Computed values

formula  space group  system  functional  formation energy from the elements [eV per atom]  measured
HfTiTe6  -  isolated sheet  PBEsol  -0.54  -
PtZnGe2  #164  -  r2SCAN  -0.18  -
TiB  Pnma  -  PBE  -0.87  formation enthalpy -160.25 kJ/mol (298 K)
Ga3AlN4  #156  -  PBEsol  -0.85  -